Computed values

PBEsol predicts that SrPbGe2O6 (Fm-3m) (-1.5% axial strain in the [111] direction) has an energy relative to the unstrained cell of 2.876 meV/atom and a uniaxial stress, positive in tension of -5.324 GPa. GFN1-xTB (tight binding) gives hcp ruthenium (under biaxial strain of -0.8% in the (0001) plane) an energy relative to the unstrained cell of 2.711 meV/atom and a mean in-plane stress, positive in tension of -4.052 GPa. PBEsol predicts that Sn4Ge4SeSTe6 (Pm) (+1% biaxial strain in the (001) plane) has an energy relative to the unstrained cell of 1.235 meV/atom and a mean in-plane stress, positive in tension of 0.789 GPa. PBEsol gives Hg2Be2SeTe3 (P3m1) (under biaxial strain of +0.8% in the (10-10) plane) an energy relative to the unstrained cell of 0.942 meV/atom and a mean in-plane stress, positive in tension of 0.735 GPa. r2SCAN gives Hg3Be5S7Se (P3m1) (+1.6% biaxial strain in the (10-10) plane) an energy relative to the unstrained cell of 4.504 meV/atom and a mean in-plane stress, positive in tension of 2.451 GPa. PBEsol gives cubic BaTiO3 (Pm-3m) (-0.8% biaxial strain in the (001) plane) an energy relative to the unstrained cell of 1.896 meV/atom and a mean in-plane stress, positive in tension of -2.886 GPa. GFN1-xTB (tight binding) predicts that SiGe4C3 (I-42m) (under biaxial strain of +1.5% in the (100) plane) has an energy relative to the unstrained cell of 4.170 meV/atom and a mean in-plane stress, positive in tension of 2.894 GPa. PET-MAD-S 1.6 (machine-learned potential) gives Ti7W5 (Cmmm) (under biaxial strain of -3% in the (001) plane) an energy relative to the unstrained cell of 16.72 meV/atom and a mean in-plane stress, positive in tension of -5.749 GPa.